Calculated properties

SnBaLi₂O₄ in I4̄2m by HSE06 → calculated band gap 4.4 eV
Cu2Bi2O2SSe in P4mm, +1.2% uniaxial strain along [001] by r2SCAN+D4 → energy relative to the unstrained cell 0.480 meV/atom, uniaxial stress, positive in tension 0.896 GPa